Formula	Space group	Theory	Remark	Result
ZrNi3P2	C2/m	r2SCAN	-	real relative permittivity (n² − k²) at 633 nm 4.5; imaginary part of the relative permittivity at 633 nm 19
HfGa2Al	I4/mmm	r2SCAN	-	perceptual lightness L* 78; redness (a*) 0.00; CIELAB b* -8; chroma C* 8
Ba4AuTe3	Pmmm	HSE06	-	theoretical bandgap 0.00 eV
TiMoN	P4/nmm	r2SCAN	metallic, and in good metals electrons carry most of the heat	ratio of bulk to shear moduli (K/G) 1.91; longitudinal speed of sound 7.71 km/s; transverse elastic wave velocity vt 4.28 km/s; mean sound velocity vm 4.77 km/s; ΘD 624 K; minimum phonon thermal conductivity 1.7 W/(m·K)
Sc3Ru4Sn	R-3m	r2SCAN	-	perceptual lightness L* 71; redness (a*) -2; CIELAB b* -1; chroma C* 2
C22H16F6O2S2	P-1	r2SCAN+rVV10	-	minimum carbon–hydrogen bond distance d_min 1.08 Å; minimum carbon–fluorine bond distance d_min 1.34 Å; minimum carbon–oxygen bond distance d_min 1.36 Å; minimum C–C interatomic distance 1.38 Å; minimum carbon–sulfur bond distance d_min 1.78 Å
NiV2Se4	C2/m	r2SCAN	-	perceptual lightness L* 66; redness (a*) 4; CIELAB b* -1; chroma C* 4
LaRuPtGa2	P4/nmm	r2SCAN	-	formation energy -0.82 eV per atom